Simulation summary

compound & space group & system & functional & remark & E$_{vac}$ − E$_F$ [eV] \\
\hline
V$_2$WMo$_2$(0001) surface & R$\bar{3}$m, rhombohedral & 4.4 Å thick layer & HSE & - & 3.5 \\
Zr2Ag3 & P4/nmm & (100) surface, 3.5 Å film & GGA-PBEsol & - & 3.8 \\
RbVBr$_3$ & - & (10$\bar{1}$0)-oriented slab, around 13 Å in thickness & LDA & - & 2.5 \\
Hf2SnS5Se & - & V substituting for Hf (next to 6 S) in a sheet, 1 in 6 & LDA & - & 6.2 \\
MnFe$_2$Pt(100) surface & I4/mmm, tetragonal & 5.4 Å thick layer & GGA-PBEsol & not the ground state & 4.5 \\
Pd$_2$TeSe$_2$S(100) surface & P2$_1$, monoclinic & 18.3 Å thick layer & GGA-PBEsol & - & 4.4 \\
Zr$_4$Zn$_3$Al(110) surface & P4/mmm, tetragonal & 8.6 Å thick layer & LDA & - & 4.0 \\
BaPt$_2$Zn$_2$(100) surface & I4/mmm, tetragonal & 4.3 Å thick layer & r2SCAN+SOC & - & 3.4 \\